DFT results

3C-GaP, H substituting for P (H_P), off-centre H configuration, q = +2, n_def = 1 × 10^20 cm^-3, phonon–electron scattering omitted by r2SCAN + T-matrix and Boltzmann transport (remark: this method missed its lab check on dopants that give free carriers; the defect's scattering is probably a little low; rough, as an atom is too loosely held to be harmonic) => mean phonon-defect scattering rate at 0.5 THz (force-constant perturbation only) 0.18 ns⁻¹, mean phonon-defect scattering rate at 1 THz (force-constant perturbation only) 4.8 ns⁻¹, mean phonon-defect scattering rate at 1.5 THz (force-constant perturbation only) 130 ns⁻¹, mean phonon-defect scattering rate at 2 THz (force-constant perturbation only) 110 ns⁻¹, mean phonon-defect scattering rate at 3 THz (force-constant perturbation only) 90 ns⁻¹
C (space group Fd-3m), F at an interstitial site (Fᵢ), N_defect = 1e20 cm^-3, charge state +1, free-carrier scattering omitted by r2SCAN + T-matrix and Boltzmann transport (remark: this method missed its lab check on dopants that give free carriers; rough, as an atom is too loosely held to be harmonic) => mean phonon-defect scattering rate at 4 THz (force-constant perturbation only) 1.1 ns⁻¹, mean phonon-defect scattering rate at 6 THz (force-constant perturbation only) 240 ns⁻¹, mean phonon-defect scattering rate at 8 THz (force-constant perturbation only) 11 ns⁻¹, mean phonon-defect scattering rate at 12 THz (force-constant perturbation only) 20 ns⁻¹, mean phonon-defect scattering rate at 16 THz (force-constant perturbation only) 76 ns⁻¹, mean phonon-defect scattering rate at 24 THz (force-constant perturbation only) 93 ns⁻¹
zinc-blende InAs (space group F-43m), Li on In's site, charge -2, no free-carrier scattering, 1e20 defects/cm³ by PBEsol (partly with r2SCAN force constants) + T-matrix and Boltzmann transport (remark: the same calculation in r2SCAN missed its lab check on dopants that give free carriers; the defect's scattering is probably a little low; the change in the bonds probably reaches beyond the atoms calculated; the host's gap nearly or wholly closes in this functional) => mean phonon-defect scattering rate at 0.5 THz (force-constant perturbation only) 0.33 ns⁻¹, mean phonon-defect scattering rate at 1 THz (force-constant perturbation only) 31 ns⁻¹, mean phonon-defect scattering rate at 1.5 THz (force-constant perturbation only) 51 ns⁻¹, mean phonon-defect scattering rate at 2 THz (force-constant perturbation only) 48 ns⁻¹
2H-AlN, C substituting for N (C_N), uncharged, spin moment 1 μ_B per defect, 1e20 defects per cm³ by r2SCAN + T-matrix and Boltzmann transport (remark: this method missed its lab check; leaves out scattering by the defect's spin or reorientation) => mean phonon-defect scattering rate at 2 THz (force-constant perturbation only) 15 ns⁻¹, mean phonon-defect scattering rate at 3 THz (force-constant perturbation only) 170 ns⁻¹, mean phonon-defect scattering rate at 4 THz (force-constant perturbation only) 310 ns⁻¹, mean phonon-defect scattering rate at 6 THz (force-constant perturbation only) 120 ns⁻¹, mean phonon-defect scattering rate at 8 THz (force-constant perturbation only) 72 ns⁻¹, mean phonon-defect scattering rate at 12 THz (force-constant perturbation only) 61 ns⁻¹
beta-Ga₂O₃, H substituting for O (H_O), 3-fold O site (bonded to 2 tetrahedral Ga), q = +1, without phonon–carrier scattering, defect density 1e20 cm⁻³ by r2SCAN + T-matrix and Boltzmann transport (remark: this method missed its lab check on dopants that give free carriers; the defect's scattering is probably a little low) => mean phonon-defect scattering rate at 1.5 THz (force-constant perturbation only) 0.88 ns⁻¹, mean phonon-defect scattering rate at 2 THz (force-constant perturbation only) 3.1 ns⁻¹, mean phonon-defect scattering rate at 3 THz (force-constant perturbation only) 45 ns⁻¹, mean phonon-defect scattering rate at 4 THz (force-constant perturbation only) 48 ns⁻¹, mean phonon-defect scattering rate at 6 THz (force-constant perturbation only) 55 ns⁻¹
diamond-cubic Ge (space group Fd-3m), Pd at a substitutional site (Pd_Ge), neutral point defects, number density 1·10²⁰ cm⁻³ by r2SCAN + T-matrix and Boltzmann transport (remark: this method missed its lab check; the change in the bonds probably reaches beyond the atoms calculated; rough, as its electronic state depends on the k-points; rough, as an atom is too loosely held to be harmonic; rough, as its distortion may be an artifact of one k-point) => mean phonon-defect scattering rate at 0.5 THz (force-constant perturbation only) 15 ns⁻¹, mean phonon-defect scattering rate at 1 THz (force-constant perturbation only) 320 ns⁻¹, mean phonon-defect scattering rate at 1.5 THz (force-constant perturbation only) 37 ns⁻¹, mean phonon-defect scattering rate at 2 THz (force-constant perturbation only) 55 ns⁻¹, mean phonon-defect scattering rate at 3 THz (force-constant perturbation only) 78 ns⁻¹, mean phonon-defect scattering rate at 4 THz (force-constant perturbation only) 15 ns⁻¹
rutile GeO2 (space group P42/mnm), C on O's site, neutral, 1e20 defects/cm³ by PBEsol (partly with r2SCAN force constants) + T-matrix and Boltzmann transport (remark: the same calculation in r2SCAN missed its lab check; the change in the bonds probably reaches beyond the atoms calculated) => mean phonon-defect scattering rate at 1.5 THz (force-constant perturbation only) 0.44 ns⁻¹, mean phonon-defect scattering rate at 2 THz (force-constant perturbation only) 1.5 ns⁻¹, mean phonon-defect scattering rate at 3 THz (force-constant perturbation only) 13 ns⁻¹, mean phonon-defect scattering rate at 4 THz (force-constant perturbation only) 64 ns⁻¹, mean phonon-defect scattering rate at 6 THz (force-constant perturbation only) 47 ns⁻¹, mean phonon-defect scattering rate at 8 THz (force-constant perturbation only) 36 ns⁻¹
zinc-blende AsGa, Mo substituting for Ga (Mo_Ga), N_defect = 1e20 cm^-3, charge state -1, free-carrier scattering omitted by PBEsol (partly with r2SCAN force constants) + T-matrix and Boltzmann transport (remark: the same calculation in r2SCAN missed its lab check on dopants that give free carriers; the defect's scattering is probably a little low; the change in the bonds probably reaches beyond the atoms calculated; from a small supercell, whose images affect the defect strongly; sensitive to a small gap between the defect's levels) => mean phonon-defect scattering rate at 0.5 THz (force-constant perturbation only) 0.015 ns⁻¹, mean phonon-defect scattering rate at 1 THz (force-constant perturbation only) 0.27 ns⁻¹, mean phonon-defect scattering rate at 1.5 THz (force-constant perturbation only) 4.3 ns⁻¹, mean phonon-defect scattering rate at 2 THz (force-constant perturbation only) 40 ns⁻¹, mean phonon-defect scattering rate at 3 THz (force-constant perturbation only) 36 ns⁻¹, mean phonon-defect scattering rate at 4 THz (force-constant perturbation only) 5.1 ns⁻¹
MgO (space group Fm-3m), La substituting for Mg (La_Mg), N_defect = 1e20 cm^-3, charge state +1, free-carrier scattering omitted by PBEsol (partly with r2SCAN force constants) + T-matrix and Boltzmann transport (remark: the same calculation in r2SCAN missed its lab check on dopants that give free carriers; the defect's scattering is probably a little low) => mean phonon-defect scattering rate at 2 THz (force-constant perturbation only) 0.38 ns⁻¹, mean phonon-defect scattering rate at 3 THz (force-constant perturbation only) 2.5 ns⁻¹, mean phonon-defect scattering rate at 4 THz (force-constant perturbation only) 11 ns⁻¹, mean phonon-defect scattering rate at 6 THz (force-constant perturbation only) 140 ns⁻¹, mean phonon-defect scattering rate at 8 THz (force-constant perturbation only) 160 ns⁻¹, mean phonon-defect scattering rate at 12 THz (force-constant perturbation only) 250 ns⁻¹
AlSb (space group F-43m), H on Sb's site, charge -2, H relaxed off the site, like an interstitial beside a vacancy, no free-carrier scattering, 1e20 defects/cm³ by r2SCAN + T-matrix and Boltzmann transport (remark: this method missed its lab check on dopants that give free carriers; the defect's scattering is probably a little low; rough, as an atom is too loosely held to be harmonic) => mean phonon-defect scattering rate at 0.5 THz (force-constant perturbation only) 6.4 ns⁻¹, mean phonon-defect scattering rate at 1 THz (force-constant perturbation only) 340 ns⁻¹, mean phonon-defect scattering rate at 1.5 THz (force-constant perturbation only) 96 ns⁻¹, mean phonon-defect scattering rate at 2 THz (force-constant perturbation only) 88 ns⁻¹, mean phonon-defect scattering rate at 3 THz (force-constant perturbation only) 98 ns⁻¹
zinc-blende GeSi, Ni substituting for Si (Ni_Si), ordered structure, neutral charge state, defect concentration 1×10²⁰ cm⁻³ by r2SCAN + T-matrix and Boltzmann transport (remark: this method missed its lab check; rough, as its electronic state depends on the k-points; the real, disordered material conducts heat much less well) => mean phonon-defect scattering rate at 0.5 THz (force-constant perturbation only) 2.3 ns⁻¹, mean phonon-defect scattering rate at 1 THz (force-constant perturbation only) 600 ns⁻¹, mean phonon-defect scattering rate at 1.5 THz (force-constant perturbation only) 120 ns⁻¹, mean phonon-defect scattering rate at 2 THz (force-constant perturbation only) 100 ns⁻¹, mean phonon-defect scattering rate at 3 THz (force-constant perturbation only) 85 ns⁻¹, mean phonon-defect scattering rate at 4 THz (force-constant perturbation only) 88 ns⁻¹
3C-SiC (space group F-43m), Cd on Si's site, charge -2, no free-carrier scattering, 1e20 defects/cm³ by r2SCAN + T-matrix and Boltzmann transport (remark: this method missed its lab check on dopants that give free carriers; the defect's scattering is probably a little low) => mean phonon-defect scattering rate at 2 THz (force-constant perturbation only) 0.057 ns⁻¹, mean phonon-defect scattering rate at 3 THz (force-constant perturbation only) 0.30 ns⁻¹, mean phonon-defect scattering rate at 4 THz (force-constant perturbation only) 1.3 ns⁻¹, mean phonon-defect scattering rate at 6 THz (force-constant perturbation only) 24 ns⁻¹, mean phonon-defect scattering rate at 8 THz (force-constant perturbation only) 140 ns⁻¹, mean phonon-defect scattering rate at 12 THz (force-constant perturbation only) 73 ns⁻¹